Calculated properties

Compound & System & Theory & Remark & Eigenvalue of A(²⁹Si) closest to zero [MHz] & Intermediate-magnitude principal value of the ²⁹Si hyperfine tensor [MHz] & ²⁹Si principal hyperfine coupling constant of largest magnitude [MHz] \\
\hline
4H-SiC & Si-site Ga adjacent to a Si-on-C antisite defect, 4H polytype, charge 0, spin 1/2, on the hexagonal site of Si and the quasi-cubic site of C, about Cs symmetry, nucleus: Si with 3 C at 1.87 to 1.88 Å and 1 Si at 2.15 Å, 2.15 Å from the atom with the most spin, mean of 2 alike & HSE06 & the isotropic part lacks core polarization & 1.11 & 9.23 & 9.92 \\
Si & Pt on a lattice site adjacent to a Li interstitial defect, charge 0, spin 1/2, about C1 symmetry, nucleus: Si with 4 Si at 2.34 to 2.36 Å, 3.81 Å from the atom with the most spin & HSE06 & the ground state is unsure; the isotropic part lacks core polarization & -23.0 & -23.7 & -35.6 \\